Simulation summary

formula  symmetry  theory  theoretical Eg^dir [eV]
Ba2ZnTeO6  Fm-3m  HSE06 hybrid DFT  2.62